{"formula": "BeS", "sg": "P42/mnm", "xc": "PET-OMat-S (machine-learned potential)", "heat of formation [eV atom⁻¹]": -1.03, "expt.": "BeS (F-43m): formation enthalpy = -1.21 eV/atom (298 K)"}
{"formula": "ZnMoO4", "sg": "C2/c, No. 15", "xc": "r2SCAN+D3(BJ)", "heat of formation [eV atom⁻¹]": -1.93, "expt.": "ZnMoO4 (P-1): formation enthalpy = -1139.7 kJ/mol"}
{"formula": "Mg3CdHgSeTe4", "sg": "Cm, No. 8", "xc": "HSE06 hybrid DFT", "heat of formation [eV atom⁻¹]": -0.83}
{"formula": "LiAgAl2Se4", "sg": "I-4", "xc": "GGA-PBEsol", "heat of formation [eV atom⁻¹]": -0.82}
{"formula": "Sc6CoRu3Ni2", "sg": "I4mm, No. 107", "xc": "DFT-LDA", "remark": "doubtful: it includes the strain energy of another functional's geometry", "heat of formation [eV atom⁻¹]": -0.54}
{"formula": "BiAlS3", "sg": "P21/m, No. 11", "xc": "PET-OMAD-S (machine-learned potential)", "heat of formation [eV atom⁻¹]": -0.73}
{"formula": "TiSi5C6", "sg": "P3m1", "xc": "r2SCAN+D3(BJ)", "heat of formation [eV atom⁻¹]": -0.32}
{"formula": "KSeS7", "sg": "Cm, No. 8", "xc": "DFT-LDA", "heat of formation [eV atom⁻¹]": -0.24}
{"formula": "TaSi3Ge4", "sg": "R3m", "xc": "mBEEF", "remark": "doubtful: it includes the strain energy of another functional's geometry", "heat of formation [eV atom⁻¹]": 0.37}
{"formula": "Ca8SnGeP2", "sg": "I4/mmm", "xc": "GGA-PBEsol", "heat of formation [eV atom⁻¹]": -0.78}
{"formula": "Pb3SnSe2Te2", "sg": "R3m, No. 160", "xc": "PET-MAD-S 1.6 (machine-learned potential)", "heat of formation [eV atom⁻¹]": -0.53}
{"formula": "Ni2ZrGe2", "sg": "I4/mmm, No. 139", "xc": "MACE-MPA-0 (machine-learned potential)", "heat of formation [eV atom⁻¹]": -0.57}